{"formula": "Al1 Cr1 Ga2 Se6", "sg": "C2/c", "xc": "r2SCAN meta-GGA", "mean Bader atomic volume of gallium [Å³]": 14.5, "mean Bader atomic volume of aluminum [Å³]": 5.6, "mean Bader atomic volume of chromium [Å³]": 11.1, "mean Bader atomic volume of selenium [Å³]": 29.5}
{"formula": "KTlF4", "sg": "P31", "xc": "r2SCAN meta-GGA", "mean Bader atomic volume of potassium [Å³]": 19.1, "mean Bader atomic volume of thallium [Å³]": 14.6, "mean Bader atomic volume of fluorine [Å³]": 15.3}
{"formula": "C21H13CdNO4", "sg": "P-1", "xc": "r2SCAN+rVV10", "mean Bader atomic volume of nitrogen [Å³]": 13.0, "mean Bader atomic volume of hydrogen [Å³]": 6.3, "mean Bader atomic volume of cadmium [Å³]": 15.0, "mean Bader atomic volume of carbon [Å³]": 10.2, "mean Bader atomic volume of oxygen [Å³]": 15.7}
{"formula": "Ca6 Mo1 O8", "sg": "I4/mmm", "xc": "r2SCAN+U", "mean Bader atomic volume of calcium [Å³]": 11.8, "mean Bader atomic volume of molybdenum [Å³]": 10.8, "mean Bader atomic volume of oxygen [Å³]": 16.2}
{"formula": "Au6 Zn5", "sg": "Immm", "xc": "r2SCAN meta-GGA", "mean Bader atomic volume of gold [Å³]": 20.6, "mean Bader atomic volume of zinc [Å³]": 11.2}
{"formula": "TbIr2Si2", "sg": "I4/mmm", "xc": "r2SCAN meta-GGA", "mean Bader atomic volume of terbium [Å³]": 15.7, "mean Bader atomic volume of iridium [Å³]": 21.3, "mean Bader atomic volume of silicon [Å³]": 11.9}
{"formula": "C8H15N3O3S", "sg": "P-1", "xc": "r2SCAN+rVV10", "mean Bader atomic volume of carbon [Å³]": 8.7, "mean Bader atomic volume of hydrogen [Å³]": 5.8, "mean Bader atomic volume of oxygen [Å³]": 15.6, "mean Bader atomic volume of nitrogen [Å³]": 11.4, "mean Bader atomic volume of sulfur [Å³]": 25.0}
{"formula": "Ir4 La2 Ni1 Si3", "sg": "P-4m2", "xc": "r2SCAN meta-GGA", "mean Bader atomic volume of lanthanum [Å³]": 19.2, "mean Bader atomic volume of nickel [Å³]": 12.1, "mean Bader atomic volume of iridium [Å³]": 22.3, "mean Bader atomic volume of silicon [Å³]": 11.5}
{"formula": "Cu15 Mg1 Zn4", "sg": "P4/mmm", "xc": "r2SCAN meta-GGA", "mean Bader atomic volume of magnesium [Å³]": 5.1, "mean Bader atomic volume of copper [Å³]": 12.7, "mean Bader atomic volume of zinc [Å³]": 11.7}
{"formula": "Ca2 Ge4 Pd3 Zn1", "sg": "P-4m2", "xc": "r2SCAN meta-GGA", "mean Bader atomic volume of calcium [Å³]": 14.0, "mean Bader atomic volume of palladium [Å³]": 21.9, "mean Bader atomic volume of zinc [Å³]": 15.6, "mean Bader atomic volume of germanium [Å³]": 19.7}
{"formula": "MnCu8Zn6", "sg": "R-3", "xc": "r2SCAN meta-GGA", "mean Bader atomic volume of manganese [Å³]": 11.8, "mean Bader atomic volume of copper [Å³]": 12.7, "mean Bader atomic volume of zinc [Å³]": 13.0}
{"formula": "Cu4 Sr3 Zn2", "sg": "C2/m", "xc": "r2SCAN meta-GGA", "mean Bader atomic volume of strontium [Å³]": 21.5, "mean Bader atomic volume of copper [Å³]": 22.2, "mean Bader atomic volume of zinc [Å³]": 22.9}